DFT results

According to GGA-PBE, MnFePt2 (I-4m2) (uniaxially strained by -1% along [001]) has a unit cell dimension a of 3.789 angstrom, a unit-cell parameter c of 7.936 angstrom, a density ρ of 14.61 g/cm³, an average nearest-neighbor distance of 2.679 angstrom, a shortest bond length from Mn to its first coordination sphere of 2.679 angstrom and a longest Mn bond length in the first coordination shell of 2.743 angstrom. At the GGA-PBE level, PbSiC2 (R3m) (-2% (0001) biaxial strain) shows a unit cell dimension a of 3.350 angstrom, a unit-cell parameter c of 17.15 angstrom, a density ρ of 7.747 g/cm³, an average nearest-neighbor distance of 1.967 angstrom, a shortest bond length from Si to its first coordination sphere of 1.839 angstrom and a longest Si bond length in the first coordination shell of 2.011 angstrom.